Simulation summary

Within rev-vdW-DF2, SiH4 adsorbed on bare Pd(111) (coverage 0.95 per nm², reacted: split into SiH (on Pd) and 3 × H (on Pd), 3 Si-H bonds opened) is found to have a shortest bond from adsorbate Si to surface Pd of 2.24 Å.